Simulation summary

ZrCo2In [No. 225] by rev-vdW-DF2+SOC → theoretical band gap 0.00 eV
Cd3HgS4 [No. 160], +3% biaxial strain in the (11-20) plane by AM05 → energy relative to the unstrained cell 13.34 meV/atom, mean in-plane stress, positive in tension 2.857 GPa
Rb4SnPb3Br12 [No. 87], on the lattice of Cs4SnPb3Br12 by TM → theoretical smallest direct gap 1.820 eV
Fe3Ni5 [No. 123] by optB88-vdW+SOC → density of states within about 0.2 eV of the Fermi level 0.794 states/eV per atom, largest spin moment on one atom 2.514 μB, largest orbital moment on one atom, in size 0.052 μB
AgCu3Al3 [R3m] by MACE-MPA-0 (machine-learned potential) → lowest optical phonon at the zone centre (negative if imaginary) 47.74 cm⁻¹
Ti3Se2Te4 [No. 164] by rVV10 → density 5.766 g/cm³, mean distance to the nearest neighbour 2.731 Å, lattice constant a 3.733 Å, lattice constant c 19.38 Å, mean distance from the Ti site to its 6 nearest neighbours 2.731 Å
YPb2 [No. 63] by DFT (LDA) (remark: doubtful: it includes the strain energy of another functional's geometry) → formation energy -0.50 eV/atom [measured: YPb2 (phase not stated): formation enthalpy = -111.7 kJ/mol (direct isoperibol calorimetry)]
Na4Y2ScInS8 [No. 12], +2% biaxial strain in the (100) plane by DFT (r2SCAN) → onset of strong absorption (10 per μm) 3.011 eV, reflectance at 589 nm 19.04 %, refractive index at 589 nm 2.546, extinction coefficient at 589 nm 0.066, refractive index at 193 nm 2.283, extinction coefficient at 193 nm 1.654
HfMo2S8 [No. 12] by rSCAN (remark: doubtful: it includes the strain energy of another functional's geometry) → formation energy -0.63 eV/atom
CH2ClI [No. 33], -1% biaxial strain in the (001) plane by DFT (r2SCAN) → electron effective mass 1.33 m_e
PtNi [No. 166], spins ferromagnetic by DFT (LDA) → theoretical band gap 0.00 eV [measured: Pt0.5Ni0.5 (alloy, disordered fcc, Fm-3m): band gap = 0 eV (a metal, no gap)]
NpSi2 [C2/c], +2.4% uniaxial strain along [010] by MACE-MPA-0 (machine-learned potential) → volume 18.6 Å³/atom